Simulation summary

Within r²SCAN, Ca4CuGa3 (Pmm2) is found to have a permittivity at 633 nm (ε1) of -7.3 and a permittivity at 633 nm (ε2) of 12.
Pd2La2Ge3 (Cmcm, No. 63) was studied in r²SCAN, where its permittivity at 633 nm (ε1) equals 9.0 and its permittivity at 633 nm (ε2) equals 18.
Sn4AgRh3Ba2 (P-4m2, No. 115) was studied in r²SCAN, where its permittivity at 633 nm (ε1) equals -7.3 and its permittivity at 633 nm (ε2) equals 11.
Zn2Cu6Pd (C2/m, No. 12) was studied in r²SCAN, where its permittivity at 633 nm (ε1) equals -12 and its permittivity at 633 nm (ε2) equals 5.6.
Within r²SCAN, Pt7Ru (Fm-3m, No. 225) is found to have a permittivity at 633 nm (ε1) of -27 and a permittivity at 633 nm (ε2) of 25.
Within r²SCAN, Zn6Cu5 (Immm, No. 71) is found to have a permittivity at 633 nm (ε1) of -18 and a permittivity at 633 nm (ε2) of 5.4.
Al4Pt3Sr2Ge (P-4m2, No. 115) was studied in r²SCAN, where its permittivity at 633 nm (ε1) equals -11 and its permittivity at 633 nm (ε2) equals 20.
Within r²SCAN, GaCo2Ti2 (Immm, No. 71) is found to have a permittivity at 633 nm (ε1) of 8.6 and a permittivity at 633 nm (ε2) of 31.
Within r²SCAN, Ga2Ti4CN (P-3m1, No. 164) is found to have a permittivity at 633 nm (ε1) of 5.8 and a permittivity at 633 nm (ε2) of 22.
MoV4Ti (F-43m, No. 216) was studied in r²SCAN, where its permittivity at 633 nm (ε1) equals 0.24 and its permittivity at 633 nm (ε2) equals 47.
Al2CrV5 (I4/mmm, No. 139) was studied in r²SCAN, where its permittivity at 633 nm (ε1) equals 3.2 and its permittivity at 633 nm (ε2) equals 40.
SrCaZn4 (Imm2) was studied in r²SCAN, where its permittivity at 633 nm (ε1) equals -7.7 and its permittivity at 633 nm (ε2) equals 22.
Within r²SCAN, Pd4Zr2HfP4 (Pm, No. 6) is found to have a permittivity at 633 nm (ε1) of 11 and a permittivity at 633 nm (ε2) of 22.
Within r²SCAN, Ga2Cu4Sc3 (C2/m, No. 12) is found to have a permittivity at 633 nm (ε1) of -8.0 and a permittivity at 633 nm (ε2) of 12.
Within r²SCAN, Ag3La (P6_3/mmc, No. 194) is found to have a permittivity at 633 nm (ε1) of -12 and a permittivity at 633 nm (ε2) of 11.
NaCl-type ytterbium(II) selenide was studied in r2SCAN+rVV10, where its permittivity at 633 nm (ε1) equals 2.8 and its permittivity at 633 nm (ε2) equals 3.9.
Within r²SCAN, MgAg2Sb (I4/mmm) is found to have a permittivity at 633 nm (ε1) of -7.4 and a permittivity at 633 nm (ε2) of 16.
Within r2SCAN+U, Nb3TiBa4O12 (Im-3m, No. 229) is found to have a permittivity at 633 nm (ε1) of 0.46 and a permittivity at 633 nm (ε2) of 0.26.
Ga5Rh6Ta (Cmmm, No. 65) was studied in r²SCAN, where its permittivity at 633 nm (ε1) equals 8.8 and its permittivity at 633 nm (ε2) equals 17.
Within r²SCAN, AuRh5Sc2B2 (P4/mbm, No. 127) is found to have a permittivity at 633 nm (ε1) of -1.1 and a permittivity at 633 nm (ε2) of 26.
Within r²SCAN, RuNiGe2 (Pmc2_1, No. 26) is found to have a permittivity at 633 nm (ε1) of 8.1 and a permittivity at 633 nm (ε2) of 18.
Within r²SCAN, AuTi3C (P2_1/m, No. 11) is found to have a permittivity at 633 nm (ε1) of 3.2 and a permittivity at 633 nm (ε2) of 19.
Within r²SCAN, AgPd3S (Pma2, No. 28) is found to have a permittivity at 633 nm (ε1) of 0.43 and a permittivity at 633 nm (ε2) of 13.
Within r²SCAN, RuW3V4 (Pmmm, No. 47) is found to have a permittivity at 633 nm (ε1) of -3.3 and a permittivity at 633 nm (ε2) of 32.